## Cd$_2$HgMg$_2$S$_4$Se in Imm2
r²SCAN-L results
remark: doubtful: it includes the strain energy of another functional's geometry
energy relative to the composition-weighted average of Cd$_3$Mg$_2$S$_4$Se and Hg$_3$Mg$_2$S$_4$Se in their Imm2 forms: 0.060 meV/atom

## CdHg$_2$Mg$_2$S$_4$Se in Imm2
DFT (PBEsol) results
remark: doubtful: the cell and its end members may not have kept one structure
energy relative to the composition-weighted average of Cd$_3$Mg$_2$S$_4$Se and Hg$_3$Mg$_2$S$_4$Se in their Imm2 forms: 5.253 meV/atom